Relaxed structures from a DFT study of Y on Rh's site at the 1/2⟨110⟩ edge dislocation in Rh (Fm-3m)

They can include metastable forms and reference structures, such as a clean host or a free molecule. Learned potentials proposed many of the starting structures, and made any amorphous part.

The defect in the dipole's cell (Rh743Y), relaxed in PBEsol with the first 502 atoms held:
744
Lattice="41.6992 0 0 0.0692 26.1953 2.3156 0 0 9.2623" pbc="T T T"
Rh 36.153 1.019 0.745
Rh 38.925 1.153 0.724
Rh 0.006 1.285 0.7
Rh 11.214 1.309 0.691
Rh 2.791 1.379 0.671
Rh 5.601 1.407 0.656
Rh 8.422 1.389 0.664
Rh 22.491 7.32 0.716
Rh 25.157 7.276 0.715
Rh 27.825 7.275 0.715
Rh 30.493 7.317 0.715
Rh 19.832 7.403 0.717
Rh 33.156 7.396 0.716
Rh 17.188 7.516 0.725
Rh 35.806 7.503 0.72
Rh 38.43 7.634 0.739
Rh 30.628 0.792 0.788
Rh 33.389 0.894 0.767
Rh 14.578 7.658 0.751
Rh 12.017 7.824 0.811
Rh 41.007 7.792 0.788
Rh 1.848 7.905 0.868
Rh 4.384 7.889 0.949
Rh 9.481 7.899 0.9
Rh 6.939 7.875 0.963
Rh 7.033 3.547 1.344
Rh 12.718 3.399 1.441
Rh 1.308 3.503 1.411
Rh 9.903 3.521 1.391
Rh 4.162 3.551 1.354
Rh 29.216 2.93 1.529
Rh 31.953 3.004 1.519
Rh 34.696 3.109 1.502
Rh 37.447 3.234 1.481
Rh 40.213 3.371 1.452
Rh 21.224 9.548 1.485
Rh 23.859 9.484 1.477
Rh 26.498 9.463 1.474
Rh 29.138 9.481 1.477
Rh 31.776 9.541 1.483
Rh 18.597 9.649 1.496
Rh 34.407 9.638 1.492
Rh 15.987 9.783 1.515
Rh 37.022 9.764 1.509
Rh 13.395 9.936 1.548
Rh 39.62 9.91 1.537
Rh 31.661 16.115 1.47
Rh 34.248 16.243 1.51
Rh 36.844 16.389 1.54
Rh 0.509 10.043 1.577
Rh 3.093 10.103 1.615
Rh 5.663 10.103 1.632
Rh 8.229 10.099 1.623
Rh 10.809 10.058 1.59
Rh 39.457 16.518 1.558
Rh 0.388 16.619 1.567
Rh 3.026 16.684 1.574
Rh 5.665 16.708 1.577
Rh 8.304 16.691 1.575
Rh 5.607 5.671 1.94
Rh 2.731 5.662 2.002
Rh 8.459 5.662 1.965
Rh 11.401 5.601 2.108
Rh 16.992 5.339 2.244
Rh 35.967 5.327 2.25
Rh 14.24 5.472 2.208
Rh 38.702 5.452 2.223
Rh 41.498 5.583 2.156
Rh 27.812 11.662 2.229
Rh 30.432 11.698 2.241
Rh 7.062 25.436 2.25
Rh 22.426 5.138 2.272
Rh 25.132 5.09 2.277
Rh 27.836 5.09 2.277
Rh 30.541 5.136 2.273
Rh 19.714 5.225 2.262
Rh 33.25 5.219 2.264
Rh 33.052 11.78 2.257
Rh 35.662 11.901 2.276
Rh 38.263 12.043 2.299
Rh 12.157 12.201 2.336
Rh 40.862 12.181 2.328
Rh 32.866 18.359 2.256
Rh 35.438 18.519 2.309
Rh 38.056 18.652 2.33
Rh 1.667 18.846 2.336
Rh 40.704 18.763 2.335
Rh 4.334 18.893 2.336
Rh 7.002 18.897 2.336
Rh 9.669 18.858 2.336
Rh 34.92 25 2.33
Rh 37.693 25.135 2.309
Rh 40.458 25.262 2.287
Rh 1.52 25.368 2.266
Rh 4.286 25.429 2.251
Rh 9.834 25.385 2.261
Rh 1.765 12.274 2.36
Rh 4.365 12.309 2.383
Rh 6.959 12.308 2.386
Rh 9.555 12.281 2.368
Rh 32.139 24.871 2.355
Rh 37.538 1.086 3.05
Rh 40.314 1.221 3.028
Rh 1.398 1.339 3
Rh 4.191 1.401 2.976
Rh 7.014 1.404 2.972
Rh 9.82 1.358 2.991
Rh 23.824 7.293 3.031
Rh 26.491 7.27 3.03
Rh 29.16 7.291 3.031
Rh 21.16 7.357 3.032
Rh 31.826 7.352 3.031
Rh 34.484 7.447 3.033
Rh 18.507 7.456 3.035
Rh 15.878 7.583 3.05
Rh 37.122 7.566 3.042
Rh 31.704 13.924 3.019
Rh 34.305 14.039 3.05
Rh 32.009 0.839 3.093
Rh 34.77 0.955 3.071
Rh 13.291 7.742 3.093
Rh 39.725 7.71 3.074
Rh 0.58 7.864 3.14
Rh 36.904 14.182 3.078
Rh 39.507 14.319 3.099
Rh 0.423 14.427 3.116
Rh 10.9 14.44 3.12
Rh 3.044 14.491 3.131
Rh 5.663 14.512 3.139
Rh 8.281 14.496 3.134
Rh 36.52 20.767 3.131
Rh 39.245 20.887 3.111
Rh 0.26 20.987 3.099
Rh 2.967 21.057 3.092
Rh 5.671 21.086 3.089
Rh 8.376 21.067 3.091
Rh 3.115 7.908 3.229
Rh 10.748 7.88 3.169
Rh 33.753 20.635 3.176
Rh 5.66 7.875 3.282
Rh 8.213 7.888 3.255
Rh 2.727 3.541 3.696
Rh 5.598 3.55 3.658
Rh 8.47 3.543 3.677
Rh 11.318 3.47 3.736
Rh 27.847 2.91 3.847
Rh 30.584 2.962 3.841
Rh 33.324 3.054 3.827
Rh 36.07 3.17 3.808
Rh 14.108 3.325 3.774
Rh 38.828 3.302 3.783
Rh 41.604 3.441 3.75
Rh 22.541 9.511 3.796
Rh 25.179 9.468 3.791
Rh 27.818 9.467 3.79
Rh 30.457 9.506 3.795
Rh 19.909 9.594 3.805
Rh 33.093 9.586 3.803
Rh 17.29 9.713 3.82
Rh 35.717 9.698 3.815
Rh 38.323 9.835 3.837
Rh 14.689 9.859 3.846
Rh 32.954 16.171 3.806
Rh 35.545 16.317 3.842
Rh 1.567 23.199 3.843
Rh 9.782 23.215 3.841
Rh 4.304 23.256 3.836
Rh 7.043 23.263 3.835
Rh 12.102 10.006 3.884
Rh 40.914 9.983 3.872
Rh 1.802 10.084 3.913
Rh 4.38 10.106 3.942
Rh 6.945 10.101 3.946
Rh 9.517 10.087 3.924
Rh 38.149 16.457 3.866
Rh 40.77 16.573 3.879
Rh 1.706 16.656 3.886
Rh 4.346 16.701 3.892
Rh 6.985 16.704 3.892
Rh 9.623 16.667 3.887
Rh 32.239 22.713 3.938
Rh 35.018 22.852 3.903
Rh 37.778 22.985 3.877
Rh 40.526 23.104 3.858
Rh 9.921 5.642 4.338
Rh 4.181 5.672 4.271
Rh 7.027 5.668 4.258
Rh 1.252 5.631 4.398
Rh 15.623 5.404 4.545
Rh 12.839 5.542 4.488
Rh 40.089 5.519 4.515
Rh 31.596 18.293 4.532
Rh 23.779 5.109 4.591
Rh 26.484 5.084 4.593
Rh 29.188 5.107 4.591
Rh 21.071 5.178 4.583
Rh 31.895 5.173 4.585
Rh 18.355 5.279 4.57
Rh 34.607 5.27 4.573
Rh 37.33 5.388 4.554
Rh 29.122 11.675 4.55
Rh 31.743 11.733 4.564
Rh 34.359 11.836 4.581
Rh 36.964 11.971 4.602
Rh 13.456 12.138 4.636
Rh 39.562 12.115 4.629
Rh 34.145 18.441 4.602
Rh 36.742 18.589 4.638
Rh 39.378 18.711 4.65
Rh 36.308 25.068 4.635
Rh 39.076 25.2 4.614
Rh 0.14 25.319 4.592
Rh 11.216 25.34 4.587
Rh 2.901 25.405 4.573
Rh 5.673 25.44 4.565
Rh 8.449 25.417 4.569
Rh 0.464 12.235 4.659
Rh 10.856 12.248 4.668
Rh 3.066 12.298 4.689
Rh 5.662 12.311 4.703
Rh 8.256 12.3 4.695
Rh 0.334 18.808 4.651
Rh 3 18.874 4.652
Rh 5.669 18.9 4.652
Rh 8.336 18.883 4.652
Rh 30.748 24.82 4.686
Rh 33.53 24.933 4.658
Rh 0.006 1.285 5.331
Rh 11.214 1.309 5.322
Rh 2.791 1.379 5.302
Rh 5.601 1.407 5.287
Rh 8.422 1.389 5.295
Rh 22.491 7.32 5.347
Rh 25.157 7.276 5.346
Rh 27.825 7.275 5.346
Rh 30.493 7.317 5.347
Rh 19.832 7.403 5.348
Rh 33.156 7.396 5.347
Rh 30.403 13.889 5.319
Rh 30.628 0.792 5.419
Rh 33.389 0.894 5.398
Rh 36.153 1.019 5.376
Rh 38.925 1.153 5.355
Rh 17.188 7.516 5.356
Rh 35.806 7.503 5.351
Rh 38.43 7.634 5.37
Rh 14.578 7.658 5.382
Rh 12.017 7.824 5.443
Rh 41.007 7.792 5.419
Rh 33.005 13.975 5.351
Rh 35.604 14.11 5.38
Rh 38.204 14.253 5.405
Rh 40.813 14.378 5.423
Rh 1.733 14.465 5.44
Rh 9.59 14.474 5.443
Rh 37.885 20.829 5.435
Rh 40.603 20.94 5.42
Rh 1.614 21.026 5.41
Rh 9.729 21.04 5.409
Rh 4.32 21.077 5.406
Rh 7.023 21.083 5.405
Rh 1.848 7.905 5.5
Rh 9.481 7.899 5.531
Rh 4.354 14.506 5.452
Rh 6.972 14.509 5.454
Rh 32.336 20.574 5.542
Rh 35.145 20.702 5.464
Rh 4.384 7.889 5.58
Rh 6.939 7.875 5.594
Rh 1.308 3.503 6.042
Rh 7.033 3.547 5.975
Rh 9.903 3.521 6.022
Rh 4.162 3.551 5.985
Rh 34.696 3.109 6.133
Rh 37.447 3.234 6.112
Rh 12.718 3.399 6.072
Rh 40.213 3.371 6.083
Rh 21.224 9.548 6.116
Rh 23.859 9.484 6.108
Rh 26.498 9.463 6.105
Rh 29.138 9.481 6.108
Rh 31.776 9.541 6.114
Rh 18.597 9.649 6.127
Rh 34.407 9.638 6.123
Rh 15.987 9.783 6.147
Rh 37.022 9.764 6.14
Rh 31.661 16.115 6.101
Rh 34.248 16.243 6.141
Rh 5.673 23.266 6.15
Rh 29.216 2.93 6.161
Rh 31.953 3.004 6.15
Rh 13.395 9.936 6.179
Rh 39.62 9.91 6.169
Rh 0.509 10.043 6.208
Rh 3.093 10.103 6.246
Rh 10.809 10.058 6.221
Rh 36.844 16.389 6.171
Rh 39.457 16.518 6.189
Rh 0.388 16.619 6.198
Rh 3.026 16.684 6.205
Rh 5.665 16.708 6.208
Rh 8.304 16.691 6.206
Rh 33.633 22.782 6.235
Rh 36.4 22.92 6.205
Rh 39.153 23.047 6.183
Rh 0.198 23.155 6.166
Rh 2.935 23.233 6.154
Rh 8.413 23.245 6.153
Rh 5.663 10.103 6.263
Rh 8.229 10.099 6.254
Rh 2.731 5.662 6.633
Rh 5.607 5.671 6.571
Rh 8.459 5.662 6.597
Rh 11.401 5.601 6.739
Rh 14.24 5.472 6.839
Rh 41.498 5.583 6.787
Rh 22.426 5.138 6.903
Rh 25.132 5.09 6.908
Rh 27.836 5.09 6.908
Rh 30.541 5.136 6.904
Rh 19.714 5.225 6.893
Rh 33.25 5.219 6.895
Rh 16.992 5.339 6.875
Rh 35.967 5.327 6.881
Rh 38.702 5.452 6.854
Rh 27.812 11.662 6.861
Rh 30.432 11.698 6.872
Rh 33.052 11.78 6.888
Rh 35.662 11.901 6.907
Rh 38.263 12.043 6.93
Rh 32.866 18.359 6.887
Rh 35.438 18.519 6.94
Rh 37.693 25.135 6.94
Rh 40.458 25.262 6.919
Rh 1.52 25.368 6.897
Rh 4.286 25.429 6.883
Rh 7.062 25.436 6.881
Rh 9.834 25.385 6.892
Rh 12.157 12.201 6.967
Rh 40.862 12.181 6.959
Rh 1.765 12.274 6.991
Rh 4.365 12.309 7.014
Rh 6.959 12.308 7.017
Rh 9.555 12.281 6.999
Rh 38.056 18.652 6.961
Rh 1.667 18.846 6.967
Rh 40.704 18.763 6.967
Rh 4.334 18.893 6.967
Rh 7.002 18.897 6.967
Rh 9.669 18.858 6.967
Rh 32.139 24.871 6.986
Rh 34.92 25 6.961
Rh 1.398 1.339 7.631
Rh 4.191 1.401 7.607
Rh 7.014 1.404 7.603
Rh 9.82 1.358 7.622
Rh 31.704 13.924 7.65
Rh 32.009 0.839 7.724
Rh 34.77 0.955 7.702
Rh 37.538 1.086 7.681
Rh 40.314 1.221 7.659
Rh 23.824 7.293 7.662
Rh 26.491 7.27 7.661
Rh 29.16 7.291 7.662
Rh 21.16 7.357 7.663
Rh 31.826 7.352 7.662
Rh 34.484 7.447 7.663
Rh 18.507 7.456 7.666
Rh 15.878 7.583 7.681
Rh 37.122 7.566 7.673
Rh 13.291 7.742 7.723
Rh 39.725 7.71 7.705
Rh 34.305 14.039 7.682
Rh 36.904 14.182 7.709
Rh 39.507 14.319 7.73
Rh 0.423 14.427 7.747
Rh 39.245 20.887 7.742
Rh 0.26 20.987 7.73
Rh 2.967 21.057 7.723
Rh 5.671 21.086 7.721
Rh 8.376 21.067 7.722
Rh 0.58 7.864 7.771
Rh 10.748 7.88 7.8
Rh 10.9 14.44 7.751
Rh 3.044 14.491 7.762
Rh 5.663 14.512 7.77
Rh 8.281 14.496 7.765
Rh 33.753 20.635 7.808
Rh 36.52 20.767 7.763
Rh 3.115 7.909 7.86
Rh 5.66 7.875 7.913
Rh 8.213 7.888 7.885
Rh 2.727 3.541 8.327
Rh 5.598 3.55 8.288
Rh 8.47 3.543 8.308
Rh 36.07 3.17 8.439
Rh 14.108 3.325 8.405
Rh 38.828 3.302 8.414
Rh 41.604 3.441 8.381
Rh 11.318 3.469 8.366
Rh 22.541 9.511 8.427
Rh 25.179 9.468 8.421
Rh 27.818 9.467 8.421
Rh 30.457 9.506 8.426
Rh 19.909 9.594 8.436
Rh 33.093 9.586 8.434
Rh 35.717 9.698 8.446
Rh 32.954 16.171 8.437
Rh 27.847 2.91 8.478
Rh 30.584 2.962 8.472
Rh 33.324 3.054 8.457
Rh 17.29 9.713 8.451
Rh 38.323 9.835 8.468
Rh 14.689 9.859 8.477
Rh 12.102 10.006 8.515
Rh 40.914 9.983 8.503
Rh 1.802 10.084 8.544
Rh 35.545 16.317 8.473
Rh 38.149 16.457 8.497
Rh 40.77 16.573 8.51
Rh 1.706 16.656 8.517
Rh 4.346 16.701 8.523
Rh 6.985 16.704 8.523
Rh 9.623 16.667 8.518
Rh 35.018 22.852 8.534
Rh 37.778 22.985 8.508
Rh 40.526 23.104 8.489
Rh 1.567 23.199 8.474
Rh 9.782 23.215 8.472
Rh 4.304 23.256 8.467
Rh 7.043 23.263 8.466
Rh 4.38 10.106 8.573
Rh 6.945 10.101 8.577
Rh 9.517 10.087 8.555
Rh 32.239 22.713 8.569
Rh 4.181 5.672 8.902
Rh 7.027 5.668 8.889
Rh 1.251 5.631 9.029
Rh 9.921 5.642 8.969
Rh 12.839 5.542 9.119
Rh 40.089 5.519 9.145
Rh 23.779 5.109 9.221
Rh 26.484 5.084 9.224
Rh 29.188 5.107 9.222
Rh 21.071 5.178 9.214
Rh 31.895 5.173 9.216
Rh 18.355 5.279 9.201
Rh 34.607 5.27 9.204
Rh 15.623 5.404 9.176
Rh 37.33 5.388 9.185
Rh 29.122 11.675 9.181
Rh 31.743 11.733 9.195
Rh 34.359 11.836 9.212
Rh 36.964 11.971 9.233
Rh 31.596 18.293 9.163
Rh 34.145 18.441 9.233
Rh 39.076 25.2 9.245
Rh 0.14 25.319 9.223
Rh 11.216 25.34 9.218
Rh 2.901 25.405 9.204
Rh 5.673 25.44 9.196
Rh 8.449 25.417 9.2
Rh 13.456 12.138 9.266
Rh 39.562 12.115 9.259
Rh 0.464 12.235 9.29
Rh 10.856 12.248 9.299
Rh 3.066 12.298 9.32
Rh 5.662 12.311 9.334
Rh 8.256 12.3 9.326
Rh 36.742 18.589 9.269
Rh 39.378 18.711 9.28
Rh 0.334 18.808 9.282
Rh 3 18.874 9.282
Rh 5.669 18.9 9.283
Rh 8.336 18.883 9.282
Rh 30.748 24.82 9.317
Rh 33.53 24.933 9.288
Rh 36.308 25.068 9.266
Rh 30.403 13.889 9.95
Rh 33.005 13.975 9.982
Rh 35.604 14.11 10.011
Rh 38.204 14.253 10.035
Rh 1.614 21.026 10.041
Rh 9.729 21.04 10.04
Rh 4.32 21.078 10.036
Rh 7.023 21.083 10.036
Rh 40.813 14.378 10.054
Rh 1.733 14.465 10.071
Rh 4.354 14.506 10.083
Rh 6.972 14.509 10.085
Rh 9.59 14.474 10.074
Rh 35.145 20.702 10.095
Rh 37.885 20.829 10.066
Rh 40.603 20.94 10.051
Rh 32.336 20.574 10.173
Rh 36.4 22.92 10.836
Rh 39.153 23.047 10.813
Rh 0.198 23.155 10.796
Rh 2.935 23.233 10.785
Rh 8.413 23.245 10.784
Rh 5.673 23.266 10.781
Rh 33.633 22.782 10.866
Rh 16.781 1.035 0.74
Rh 13.998 1.179 0.718
Rh 27.874 0.749 0.804
Rh 22.317 0.793 0.783
Rh 25.101 0.752 0.804
Rh 19.559 0.898 0.76
Rh 23.931 16.086 1.423
Rh 29.076 16.063 1.432
Rh 23.741 2.933 1.529
Rh 26.481 2.91 1.533
Rh 21.001 3.004 1.518
Rh 18.254 3.118 1.498
Rh 15.495 3.252 1.473
Rh 21.354 16.115 1.462
Rh 18.758 16.219 1.499
Rh 16.17 16.4 1.537
Rh 13.563 16.533 1.556
Rh 10.938 16.632 1.567
Rh 22.666 18.319 2.137
Rh 25.227 18.301 2.078
Rh 27.787 18.275 2.1
Rh 22.576 11.702 2.24
Rh 25.194 11.664 2.228
Rh 30.327 18.259 2.173
Rh 19.958 11.782 2.257
Rh 17.348 11.909 2.277
Rh 14.752 12.062 2.304
Rh 20.097 18.266 2.293
Rh 17.578 18.536 2.297
Rh 14.962 18.666 2.327
Rh 12.321 18.778 2.334
Rh 20.941 24.86 2.345
Rh 18.12 25.037 2.337
Rh 15.36 25.158 2.305
Rh 12.596 25.287 2.282
Rh 23.802 24.834 2.41
Rh 26.575 24.783 2.401
Rh 29.368 24.793 2.387
Rh 15.39 1.107 3.046
Rh 12.605 1.248 3.022
Rh 21.31 13.923 3.015
Rh 23.91 13.877 2.986
Rh 26.504 13.861 2.978
Rh 29.101 13.868 2.99
Rh 18.706 14.031 3.048
Rh 26.49 0.745 3.124
Rh 20.938 0.833 3.09
Rh 23.702 0.758 3.11
Rh 29.256 0.765 3.114
Rh 18.172 0.96 3.065
Rh 16.111 14.196 3.077
Rh 13.511 14.336 3.1
Rh 16.493 20.784 3.13
Rh 13.782 20.906 3.111
Rh 11.077 21.004 3.097
Rh 19.187 20.608 3.213
Rh 30.89 20.529 3.299
Rh 25.18 20.509 3.432
Rh 27.996 20.496 3.414
Rh 22.419 20.527 3.481
Rh 25.219 16.073 3.731
Rh 27.788 16.062 3.735
Rh 25.108 2.913 3.846
Rh 22.37 2.964 3.838
Rh 19.63 3.059 3.821
Rh 16.878 3.182 3.801
Rh 20.06 16.132 3.821
Rh 22.645 16.093 3.754
Rh 30.367 16.078 3.764
Rh 17.47 16.323 3.839
Rh 14.87 16.47 3.864
Rh 12.253 16.588 3.878
Rh 20.835 22.665 3.904
Rh 18.028 22.866 3.903
Rh 15.266 23.007 3.874
Rh 12.518 23.126 3.855
Rh 26.585 22.636 4.029
Rh 29.429 22.629 3.994
Rh 23.773 22.666 4.029
Rh 23.951 18.295 4.416
Rh 26.511 18.294 4.396
Rh 29.06 18.258 4.447
Rh 23.885 11.679 4.547
Rh 26.503 11.658 4.542
Rh 21.409 18.299 4.508
Rh 21.266 11.736 4.564
Rh 18.651 11.84 4.583
Rh 16.049 11.985 4.605
Rh 18.863 18.432 4.606
Rh 16.273 18.598 4.637
Rh 13.645 18.726 4.647
Rh 19.551 24.926 4.64
Rh 16.747 25.087 4.637
Rh 13.978 25.224 4.61
Rh 10.996 18.823 4.65
Rh 22.337 24.808 4.671
Rh 25.178 24.794 4.73
Rh 27.974 24.78 4.713
Rh 14 1.178 5.349
Rh 22.612 13.895 5.312
Rh 25.21 13.862 5.293
Rh 27.803 13.859 5.297
Rh 20.007 13.974 5.348
Rh 25.09 0.74 5.431
Rh 27.873 0.748 5.437
Rh 22.323 0.793 5.418
Rh 19.554 0.898 5.391
Rh 16.783 1.032 5.37
Rh 17.409 14.117 5.379
Rh 14.812 14.269 5.404
Rh 12.206 14.394 5.425
Rh 15.134 20.847 5.433
Rh 12.431 20.959 5.418
Rh 20.711 20.569 5.549
Rh 17.837 20.711 5.469
Rh 23.839 20.514 5.745
Rh 26.589 20.502 5.748
Rh 29.421 20.503 5.687
Rh 26.506 16.067 6.045
Rh 21.001 3.006 6.147
Rh 18.255 3.118 6.128
Rh 15.495 3.252 6.104
Rh 21.357 16.114 6.097
Rh 23.94 16.07 6.053
Rh 29.077 16.062 6.063
Rh 18.765 16.241 6.142
Rh 23.74 2.932 6.158
Rh 26.479 2.907 6.162
Rh 16.172 16.4 6.168
Rh 13.564 16.534 6.187
Rh 10.938 16.632 6.198
Rh 19.428 22.779 6.219
Rh 16.644 22.941 6.208
Rh 13.891 23.07 6.18
Rh 11.149 23.175 6.163
Rh 22.257 22.631 6.266
Rh 28.003 22.63 6.334
Rh 30.842 22.658 6.279
Rh 25.179 22.652 6.358
Rh 25.234 18.297 6.714
Rh 27.79 18.275 6.73
Rh 22.691 18.259 6.766
Rh 30.328 18.259 6.804
Rh 22.577 11.701 6.869
Rh 25.195 11.664 6.859
Rh 19.957 11.782 6.887
Rh 17.347 11.908 6.907
Rh 14.752 12.063 6.935
Rh 20.143 18.358 6.877
Rh 17.578 18.523 6.942
Rh 15.364 25.156 6.937
Rh 12.597 25.286 6.913
Rh 14.967 18.667 6.96
Rh 12.324 18.778 6.965
Rh 23.733 24.781 7.011
Rh 26.574 24.782 7.039
Rh 29.365 24.792 7.017
Rh 20.946 24.885 6.959
Rh 18.151 25.008 6.953
Rh 21.307 13.917 7.644
Rh 23.912 13.872 7.617
Rh 26.505 13.86 7.609
Rh 29.101 13.868 7.622
Rh 26.482 0.738 7.747
Rh 20.938 0.837 7.718
Rh 23.707 0.766 7.74
Rh 29.255 0.765 7.745
Rh 18.169 0.966 7.695
Rh 15.392 1.106 7.674
Rh 12.606 1.248 7.652
Rh 18.705 14.031 7.678
Rh 16.11 14.193 7.708
Rh 13.51 14.336 7.731
Rh 13.784 20.905 7.737
Rh 11.078 21.004 7.728
Rh 19.246 20.632 7.771
Rh 16.508 20.783 7.759
Rh 22.288 20.515 7.911
Rh 30.885 20.529 7.931
Rh 27.997 20.496 8.04
Rh 25.178 20.511 8.062
Rh 16.875 3.184 8.433
Rh 22.66 16.044 8.381
Rh 20.052 16.147 8.428
Rh 25.225 16.076 8.364
Rh 27.79 16.063 8.367
Rh 30.368 16.079 8.395
Rh 25.111 2.916 8.478
Rh 22.371 2.964 8.47
Rh 19.63 3.058 8.454
Rh 17.463 16.309 8.466
Rh 14.869 16.47 8.495
Rh 12.252 16.587 8.509
Rh 20.841 22.737 8.53
Rh 18.055 22.855 8.534
Rh 15.265 23.004 8.507
Rh 12.519 23.126 8.486
Rh 23.68 22.62 8.633
Rh 29.427 22.631 8.625
Rh 26.592 22.632 8.668
Rh 23.945 18.304 9.049
Rh 26.512 18.295 9.028
Rh 21.425 18.211 9.091
Rh 29.061 18.258 9.08
Rh 21.266 11.735 9.195
Rh 23.886 11.677 9.179
Rh 26.503 11.66 9.174
Rh 18.651 11.842 9.213
Rh 16.048 11.981 9.235
Rh 18.874 18.433 9.227
Rh 13.979 25.224 9.24
Rh 16.277 18.6 9.269
Rh 13.646 18.724 9.277
Rh 10.996 18.823 9.281
Rh 22.344 24.821 9.32
Rh 25.148 24.774 9.336
Rh 27.973 24.78 9.345
Rh 19.547 24.938 9.281
Rh 16.756 25.083 9.259
Rh 22.611 13.888 9.949
Rh 25.208 13.868 9.927
Rh 27.802 13.86 9.929
Rh 20.007 13.972 9.979
Rh 17.406 14.109 10.01
Rh 14.811 14.267 10.036
Rh 12.433 20.959 10.049
Rh 12.205 14.393 10.056
Rh 17.839 20.708 10.08
Rh 15.117 20.846 10.062
Rh 29.422 20.506 10.32
Y 20.844 20.568 10.28
Rh 23.818 20.519 10.362
Rh 26.611 20.503 10.378
Rh 26.503 16.07 10.677
Rh 16.641 22.937 10.829
Rh 13.891 23.071 10.812
Rh 11.148 23.175 10.794
Rh 30.843 22.66 10.91
Rh 19.367 22.827 10.868
Rh 25.169 22.646 10.966
Rh 28.009 22.633 10.969
Rh 22.4 22.725 10.967
